{"compound": "YMoF6", "space_group": "R-3", "method": "r²SCAN+U", "net magnetic moment [μB/atom]": 0.0}
{"compound": "Gd3CuO6 (gadolinium copper oxide)", "space_group": "Cmmm, orthorhombic", "method": "r²SCAN+U", "remark": "the magnetic order is undecided", "net magnetic moment [μB/atom]": 0.7}
{"compound": "hexagonal antiperovskite Ba3BiN", "method": "rev-vdW-DF2", "net magnetic moment [μB/atom]": 0.0}
{"compound": "chalcopyrite-type P2SiZn", "method": "r²SCANh", "net magnetic moment [μB/atom]": 0.0}
{"compound": "MnIr6Ga5", "space_group": "Immm", "method": "r2SCAN meta-GGA", "remark": "the magnetic order is undecided", "net magnetic moment [μB/atom]": 0.0}
{"compound": "La2Rh4Ga3 intermetallic", "space_group": "Cmce, orthorhombic", "method": "r2SCAN meta-GGA", "net magnetic moment [μB/atom]": 0.0}
{"compound": "NaCuO (sodium copper oxide)", "space_group": "I4/mmm, tetragonal", "method": "r²SCAN+U", "net magnetic moment [μB/atom]": 0.0}
{"compound": "Bi2ClNdO4", "space_group": "P4/mmm, tetragonal", "method": "HSE06 hybrid DFT", "remark": "4f moments left out", "net magnetic moment [μB/atom]": 0.0}
{"compound": "Cu2TiSe3 (copper titanium selenide)", "space_group": "C2/m, monoclinic", "method": "HSE06 hybrid DFT", "net magnetic moment [μB/atom]": 0.0}
{"compound": "P2SeY3", "space_group": "C2/m, monoclinic", "method": "r2SCAN meta-GGA", "net magnetic moment [μB/atom]": 0.0}
{"compound": "STe3Y3", "space_group": "I4_132, cubic", "method": "r2SCAN meta-GGA", "net magnetic moment [μB/atom]": 0.0}
{"compound": "CdCu2S3SeSn", "space_group": "Cm, monoclinic", "method": "HSEsol", "net magnetic moment [μB/atom]": 0.0}
{"compound": "AlGeTe3", "space_group": "R-3, rhombohedral", "method": "r2SCAN meta-GGA", "net magnetic moment [μB/atom]": 0.0}
{"compound": "Fe8Si (iron silicide)", "space_group": "I4/mmm, tetragonal", "method": "r2SCAN meta-GGA", "net magnetic moment [μB/atom]": 2.3}
{"compound": "BaAuO2", "space_group": "C2/m", "method": "r²SCANh", "net magnetic moment [μB/atom]": 0.0}
{"compound": "AgInGeSe4", "space_group": "I-4", "method": "HSE06 hybrid DFT", "net magnetic moment [μB/atom]": 0.0}